Simulation summary

Compound & Space group & System & Theory & Remark & Result \\
\hline
m-HfO$_{2}$ & - & Al-W pair ($\mathrm{Al_{Hf}}$–$\mathrm{W_{Hf}}$), in its lowest form at each charge & DD-r2SCAN & the supercell may bias an open shell's anisotropy; not checked against measurements & strain derivative of the formation energy in charge state 0 under tensile biaxial strain in the (001) plane 304 meV/%; ∂E$_{form}$/∂ε for [100] uniaxial loading with free lateral relaxation, tensile strain positive, charge 0 51 meV/% \\
quartz (SiO$_{2}$) & P3$_{2}$21 & Hf-N pair ($\mathrm{Hf_{Si}}$–$\mathrm{N_{O}}$), in its lowest form at each charge & r2SCAN & the supercell may bias an open shell's anisotropy; not checked against measurements & linear strain dependence of the formation energy under in-plane biaxial tension on (001), defect charge +1, Fermi level pinned at the valence band edge -60 meV/%; lowest slope of formation energy vs. tensile strain among defect orientations, uniaxial stress along [100], charge +1, Fermi level at the valence band maximum -105 meV/%; strain coefficient of the formation energy (tension positive) for uniaxial loading along [100] with free lateral relaxation, most positive over orientations, charge +1, Fermi level at E$_{V}$ 70 meV/% \\
MgO & Fm-3m & Ga on Mg's site next to Sc on Mg's site, in its lowest form at each charge & r2SCAN & the supercell may bias an open shell's anisotropy; not checked against measurements & lowest (most negative or least positive) strain derivative of the formation energy among defect orientations, (001) biaxial tension, charge state -1, Fermi level at the valence band maximum -286 meV/%; (dE_f/dε_∥)_max over orientations, (001) biaxial strain, tension positive, q = -1, E$_{F}$ = E$_{VBM}$ -243 meV/%; lowest slope of formation energy vs. tensile strain among defect orientations, uniaxial stress along [110], charge -1, Fermi level at the valence band maximum -159 meV/%; strain coefficient of the formation energy (tension positive) for uniaxial loading along [110] with free lateral relaxation, most positive over orientations, charge -1, Fermi level at E$_{V}$ -71 meV/% \\
cubic Y$_{2}$O$_{3}$ & - & N-Si pair ($\mathrm{N_{O}}$–$\mathrm{Si_{Y}}$), in its lowest form at each charge & r2SCAN & the supercell may bias an open shell's anisotropy; not checked against measurements & lowest (most negative or least positive) strain derivative of the formation energy among defect orientations, (001) biaxial tension, charge state +1, Fermi level at the valence band maximum 75 meV/%; (dE_f/dε_∥)_max over orientations, (001) biaxial strain, tension positive, q = +1, E$_{F}$ = E$_{VBM}$ 135 meV/%; lowest slope of formation energy vs. tensile strain among defect orientations, uniaxial stress along [110], charge +1, Fermi level at the valence band maximum 10 meV/%; strain coefficient of the formation energy (tension positive) for uniaxial loading along [110] with free lateral relaxation, most positive over orientations, charge +1, Fermi level at E$_{V}$ 70 meV/% \\
beta-Ga$_{2}$O$_{3}$ & C2/m & Cd-for-Ga substitution ($\mathrm{Cd_{Ga}}$), in its lowest form at each charge & r2SCAN & the supercell may bias an open shell's anisotropy; not checked against measurements & strain derivative of the formation energy in charge state 0 under tensile biaxial strain in the (001) plane -164 meV/%; ∂E$_{form}$/∂ε for [100] uniaxial loading with free lateral relaxation, tensile strain positive, charge 0 -47 meV/% \\
rhombohedral perovskite LaAlO$_{3}$ & - & N-vacancy pair ($\mathrm{N_{O}}$–$\mathrm{V_{Al}}$), in its lowest form at each charge & DD-r2SCAN & rough, as the host's stress is far from linear; the supercell may bias an open shell's anisotropy; not checked against measurements & linear strain dependence of the formation energy under in-plane biaxial tension on (001), defect charge +1, Fermi level pinned at the valence band edge -116 meV/%; lowest slope of formation energy vs. tensile strain among defect orientations, uniaxial stress along [100], charge +1, Fermi level at the valence band maximum -87 meV/%; strain coefficient of the formation energy (tension positive) for uniaxial loading along [100] with free lateral relaxation, most positive over orientations, charge +1, Fermi level at E$_{V}$ 9 meV/% \\